Relaxed structures from a DFT study of the gas-phase protolysis SiH2I2 + H2O2 → SiHI2OOH + H2

They can include metastable forms and fragments. Learned potentials proposed many of the starting structures.

A free molecule (2 H, 2 I, 2 O and 1 Si atoms, singlet), relaxed in ωB97X-D3(BJ):
7
pbc="F F F"
O 0.246 0.936 1.515
H 0.971 0.437 1.927
O -0.575 -0.137 1.008
Si -0.288 -0.083 -0.634
H -0.536 1.257 -1.185
I -1.809 -1.695 -1.538
I 1.991 -0.716 -1.093
